Simulation summary

## chlorinated monoclinic HfO2(-111), with 2.3 terminal Cl and 6.9 bridging Cl per nm², one impact of a neutral 25 eV Ar atom, incident along the normal, on a line that passes 0.48 Å from Cl 1.1 Å above the top and 1.72 Å from Hf 0.6 Å below the top, slab at 0 K
r2SCAN molecular dynamics results
remark: one trajectory, not a mean
greatest depth of the Ar (below the host's highest atom, negative above it): -1.68 Å
closest approach of the projectile to any Cl atom: 1.65 Å
closest approach of the projectile to any Hf atom: 2.88 Å
closest approach of the projectile to any O atom: 2.90 Å
greatest recoil energy of any of the slab's O atoms: 1.57 eV
greatest recoil energy of any of the slab's Hf atoms: 1.23 eV

## Si(100)-(2×1), with one Cl on each dimer atom, one impact of a neutral 25 eV Ar atom, incident along the normal, on a line that passes 1.91 Å from Si 1.2 Å below the top and 0.14 Å from Si 2.5 Å below the top, slab at 0 K
r2SCAN molecular dynamics results
remark: the slab is thin for this impact; one trajectory, not a mean
greatest depth of the Ar (below the host's highest atom, negative above it): 4.11 Å

## NH2- and NH-terminated a-Si3N4 (rearranged structure), one impact of a neutral 35 eV Ar atom, incident along the normal, aimed at a point 0.1 Å from the middle of the widest gap between the top atoms, on a line that passes 1.87 Å from H 2.1 Å below the top and 0.54 Å from N 3.1 Å below the top, slab at 0 K
r2SCAN molecular dynamics results
remark: the slab is thin for this impact; one trajectory, not a mean; a learned potential made the glass
greatest depth of the Ar (below the host's highest atom, negative above it): 4.20 Å

## clean Mo(110), one impact of a neutral 25 eV Ar atom, incident along the normal, aimed at a point 0.1 Å from the middle of the widest gap between the top atoms, on a line that passes 1.56 Å from Mo at the top and 1.72 Å from Mo at the top, slab at 0 K
r2SCAN molecular dynamics results
remark: one trajectory, not a mean
greatest depth of the Ar (below the host's highest atom, negative above it): 0.10 Å
closest approach of the projectile to any Mo atom: 1.79 Å
greatest recoil energy of any of the slab's Mo atoms: 5.41 eV

## rearranged form of amorphous SiO2 with F, one impact of a neutral 15 eV Ar atom, incident along the normal, aimed at a point 0.1 Å from the middle of the widest gap between the top atoms, on a line that passes 1.84 Å from F 0.5 Å below the top and 1.56 Å from O 1.2 Å below the top, slab at 0 K
r2SCAN molecular dynamics results
remark: one trajectory, not a mean; a learned potential made the glass
greatest depth of the Ar (below the host's highest atom, negative above it): 2.46 Å
closest approach of the projectile to any F atom: 2.12 Å
closest approach of the projectile to any O atom: 1.92 Å
closest approach of the projectile to any Si atom: 2.27 Å

## graphite(0001), one impact of a neutral 5 eV Ar atom, incident at 60° from the normal, on a line that passes 1.79 Å from C at the top and 1.37 Å from C at the top, slab at 0 K
r2SCAN molecular dynamics results
remark: one trajectory, not a mean
greatest depth of the Ar (below the host's highest atom, negative above it): -2.25 Å
closest approach of the projectile to any C atom: 2.51 Å

## clean Cu(111), one impact of a neutral 15 eV Ar atom, normally incident on a substrate at 0 K, aimed 0.1 Å off the outermost copper atom, along a line 0.10 Å from top-layer copper and 1.36 Å from copper 2.1 Å beneath the top
PBEsol molecular dynamics results
remark: not checked against measurements; one trajectory, not a mean
greatest depth of the Ar (below the host's highest atom, negative above it): -1.34 Å
greatest recoil energy of any of the slab's atoms: 10.23 eV

## bare Si0.5Ge0.5(100), with buckled dimers (p(2×2)), one impact of a neutral 50 eV Ar atom, incident at 75° from the normal, on a line that passes 1.98 Å from Ge at the top and 1.95 Å from Si 0.9 Å below the top, slab at 0 K
r2SCAN molecular dynamics results
remark: one trajectory, not a mean
greatest depth of the Ar (below the host's highest atom, negative above it): -1.44 Å
closest approach of the projectile to any Ge atom: 2.05 Å
closest approach of the projectile to any Si atom: 2.49 Å
greatest recoil energy of any of the slab's Si atoms: 0.10 eV
greatest recoil energy of any of the slab's Ge atoms: 0.58 eV